Simulation summary

Compound & Case & Theory & Remark & Result \\
\hline
amorphous InGaZnO4 (cooled at 3 K/ps) & In atom (neighbours O at 2.03, 2.11 and 2.18 Å; H at 1.77 Å; nearest metal In at 3.06 Å; 1.77 Å from the defect) at an O vacancy holding one H (charge 0; as H on metal; the missing O was bonded to 3 In; nearest metals In at 2.1 Å, In at 2.1 Å, In at 2.2 Å, Zn at 2.9 Å and Ga at 3.5 Å) & r2SCAN meta-GGA & a learned potential made the glass; it may ionize in a larger cell; this form is never the stable one in HSE06 & s-orbital spin population in the atom's PAW sphere 0.014 electrons; atomic p spin population (PAW sphere) 0.026 electrons; on-site d spin population (PAW sphere) 0.010 electrons \\
third intermediate in the aqueous cleavage of the Si-O bond of Si(OH)F2-OSiH3 (a cluster model of SiO2) by water & 3 further explicit waters, in pure water, associative path; at this point: adduct & B3LYP-D4/C-PCM & - & length of the Si–O bond to the leaving group 1.865 Å \\
O vacancy with added N near the amorphous SiO₂/amorphous InGaZnO₄ interface & z = 1.3 Å into amorphous InGaZnO₄, with z = 0 at interface 1 & HSE06 hybrid DFT & one site in one model & total spin moment in charge state +2 1 μ_B; length of the shortest bond formed by the N atom, with O, charge state +2 1.344 Å; partial charge of the nitrogen atom from intrinsic atomic orbitals, charge state +2 -0.29 e; largest atomic Hirshfeld spin population, on N, charge state +2 0.67 μ_B \\
hydroxylated (101) face of α-cristobalite SiO₂ with 4.9 OH nm⁻² present as single silanols & band of the bend of OH bonded to Si (one mode per cell) at the reacting site after the step O-H* + RuCp2 → O-Ru(C5H5)* + CpH, computational cell 1.6 nm² in area & DFT (PBEsol) & not checked against measurements; the product may have lower forms & IIR per cell (E ⊥ surface) 31 km/mol \\